DFT results

With r2SCAN+U with independent particles and r2SCAN+U's gap, we obtain for orthorhombic SrCuO2 an ion-clamped dielectric constant within the independent-particle approximation (IPA) of 5.24 and an α(589 nm) of 33.75 per μm.
Calculations on MnTiVO4 (P4122) with r2SCAN+U with independent particles and r2SCAN+U's gap yield an ion-clamped dielectric constant within the independent-particle approximation (IPA) of 7.16, an α(589 nm) of 1.24 per μm and a maximum theoretical power conversion efficiency (PCE) of a solar absorber layer 30 nm thick of 13.3 %.
With r2SCAN+U with independent particles and r2SCAN+U's gap, we obtain for Ti4O5 (I4/m) an ion-clamped dielectric constant within the independent-particle approximation (IPA) of 12.19, an α(589 nm) of 36.85 per μm and a maximum theoretical power conversion efficiency (PCE) of a solar absorber layer 30 nm thick of 9.7 %.
With r2SCAN+U with independent particles and r2SCAN+U's gap, we obtain for SrCu2O3 (Cmmm) an ion-clamped dielectric constant within the independent-particle approximation (IPA) of 6.00 and an α(589 nm) of 29.02 per μm.